First-principles data

1. LiCa2PSe (#123), (001) in-plane biaxial strain of -4.5%, no out-of-plane cell relaxation: r²SCAN mean distance to the nearest neighbour 2.611 Å, shortest distance from Ca to its first shell of neighbours 2.585 Å, longest distance from Ca to its first shell of neighbours 2.585 Å
2. germanium disulfide (GeS2) (#137), sheared by +1.2% between the [100] and [001] axes: r2SCAN+D3(BJ) mean distance to the nearest neighbour 2.233 Å, shortest distance from S to its first shell of neighbours 2.233 Å, longest distance from S to its first shell of neighbours 2.234 Å
3. Mg4Cu3Ga (#123), at the lattice parameters of Mg4Au3Ga: r²SCAN mean distance to the nearest neighbour 2.823 Å, mean distance from the Cu site to its 8 nearest neighbours 2.805 Å
4. Ga4Pb (I4/m), on the lattice of Al4Pb: r²SCAN mean distance to the nearest neighbour 2.836 Å, mean distance from the Ga site to its 12 nearest neighbours 3.020 Å
5. VNbSiGe (#25), at the lattice parameters of TiNbSiGe: GGA-PBEsol mean distance to the nearest neighbour 2.635 Å, mean distance from the V site to its 12 nearest neighbours 2.832 Å
6. WPtAu (#107), at the lattice parameters of WPtNi: r²SCAN mean distance to the nearest neighbour 2.631 Å, mean distance from the Au site to its 12 nearest neighbours 2.714 Å
7. PtAl4Sn (#123), at the lattice parameters of PtAl4Ge: r²SCAN mean distance to the nearest neighbour 2.533 Å, mean distance from the Sn site to its 8 nearest neighbours 2.680 Å
8. GaSeF (#12): r2SCAN+D3(BJ) (remark: doubtful) mean distance to the nearest neighbour 2.023 Å, lattice constant a 12.57 Å, mean distance from the Ga site to its first shell of neighbours 1.811 Å
9. Sr3SeTe2 (P-3m1), on the lattice of Ba3SeTe2: r²SCAN mean distance to the nearest neighbour 3.441 Å, mean distance from the Sr site to its 6 nearest neighbours 3.461 Å
10. AlBN2 (#8), (100) in-plane biaxial strain of +1%, no out-of-plane cell relaxation: r2SCAN+rVV10 mean distance to the nearest neighbour 1.595 Å, shortest distance from B to its first shell of neighbours 1.505 Å, longest distance from B to its first shell of neighbours 1.523 Å
11. La3Ga2 (I4/mmm), +3% biaxial strain in the (001) plane, other dimensions held: r²SCAN mean distance to the nearest neighbour 3.265 Å, shortest distance from La to its first shell of neighbours 3.235 Å, longest distance from La to its first shell of neighbours 4.163 Å
12. SrAu2Si2 (#139), at the lattice parameters of LaAu2Si2: r²SCAN mean distance to the nearest neighbour 2.645 Å, mean distance from the Sr site to its 16 nearest neighbours 3.339 Å
13. CaRh2GeP (I4mm), on the lattice of BaRh2GeP: GGA-PBEsol mean distance to the nearest neighbour 2.533 Å, mean distance from the Ca site to its 20 nearest neighbours 3.642 Å
14. dititanium nitride (Ti2N) (#166), at the lattice parameters of Mo2N: r²SCAN mean distance to the nearest neighbour 2.051 Å, mean distance from the Ti site to its 3 nearest neighbours 2.051 Å
15. Nb2W2CN3 (Pmm2), on the lattice of V2W2CN3: r²SCAN mean distance to the nearest neighbour 2.115 Å, mean distance from the Nb site to its 6 nearest neighbours 2.157 Å
16. Li2GaBSe4 (#82), at the lattice parameters of Li2GaBS4: r²SCAN mean distance to the nearest neighbour 2.140 Å, mean distance from the Se site to its first shell of neighbours 2.014 Å
17. anticotunnite lithium oxide, (001) in-plane biaxial strain of +2.4%, no out-of-plane cell relaxation: r²SCAN mean distance to the nearest neighbour 1.948 Å, shortest distance from Li to its first shell of neighbours 1.939 Å, longest distance from Li to its first shell of neighbours 2.120 Å
18. C (Fd-3m), +2.4% biaxial strain in the (110) plane, other dimensions held: r²SCAN mean distance to the nearest neighbour 1.555 Å, shortest distance from C to its first shell of neighbours 1.555 Å, longest distance from C to its first shell of neighbours 1.580 Å
19. monoclinic hafnium oxide (#14), sheared by +2.25% between the [001] and [010] axes: r²SCAN mean distance to the nearest neighbour 2.073 Å, shortest distance from O to its first shell of neighbours 2.037 Å, longest distance from O to its first shell of neighbours 2.271 Å
20. ZnGeS2 (#156), at the lattice parameters of ZnGeSe2: r2SCAN+rVV10 mean distance to the nearest neighbour 2.459 Å, mean distance from the S site to its first shell of neighbours 2.485 Å
21. Hf3TiIr4 (#44), (100) in-plane biaxial strain of -1.5%, no out-of-plane cell relaxation: r²SCAN mean distance to the nearest neighbour 2.699 Å, shortest distance from Hf to its first shell of neighbours 2.719 Å, longest distance from Hf to its first shell of neighbours 3.472 Å
22. A15 V3Ir (Pm-3n), +3% uniaxial strain along [001], other dimensions held: r²SCAN mean distance to the nearest neighbour 2.461 Å, shortest distance from Ir to its first shell of neighbours 2.661 Å, longest distance from Ir to its first shell of neighbours 2.720 Å
23. AlNiCu2 (#25), at the lattice parameters of IrNiCu2: r²SCAN mean distance to the nearest neighbour 2.523 Å, mean distance from the Al site to its 12 nearest neighbours 2.576 Å
24. silicon (Si) (#206), (001) in-plane biaxial strain of -2.4%, no out-of-plane cell relaxation: r²SCAN (remark: doubtful: the k-mesh, or the interpolation on it, may be too coarse) mean distance to the nearest neighbour 2.307 Å, shortest distance from Si to its first shell of neighbours 2.307 Å, longest distance from Si to its first shell of neighbours 2.359 Å
25. zinc blende aluminum nitride, (001) in-plane biaxial strain of +2%, no out-of-plane cell relaxation: r²SCAN mean distance to the nearest neighbour 1.916 Å, shortest distance from Al to its first shell of neighbours 1.916 Å, longest distance from Al to its first shell of neighbours 1.916 Å
26. Ti6SeO5 (P-62m), +2% biaxial strain in the (10-10) plane, other dimensions held: r²SCAN mean distance to the nearest neighbour 2.219 Å, shortest distance from O to its first shell of neighbours 2.180 Å, longest distance from O to its first shell of neighbours 2.370 Å
27. Ba3Bi2 (#164), at the lattice parameters of Sr3Bi2: GGA-PBEsol mean distance to the nearest neighbour 3.381 Å, mean distance from the Ba site to its first shell of neighbours 3.773 Å
28. Ba2AuN (#166): HSE mean distance to the nearest neighbour 2.938 Å, lattice constant a 4.063 Å, lattice constant c 23.96 Å, mean distance from the Ba site to its 3 nearest neighbours 2.770 Å
29. manganese metasilicate (MnSiO3) (#51), at the lattice parameters of CuSiO3: r2SCAN+rVV10 mean distance to the nearest neighbour 1.700 Å, mean distance from the Mn site to its 4 nearest neighbours 2.020 Å
30. BaZrAs2O8 (C2/m), on the lattice of BaTiAs2O8: HSE mean distance to the nearest neighbour 1.785 Å, mean distance from the Zr site to its 6 nearest neighbours 2.061 Å
31. tantalum nitride (TaN) (#221), at the lattice parameters of WN: r²SCAN mean distance to the nearest neighbour 2.050 Å, mean distance from the Ta site to its 4 nearest neighbours 2.050 Å
32. In2Ga2NSb3 (#156), sheared by +3.6% between the [11-20] and [0001] axes: r²SCAN mean distance to the nearest neighbour 2.472 Å, shortest distance from In to its first shell of neighbours 2.144 Å, longest distance from In to its first shell of neighbours 2.488 Å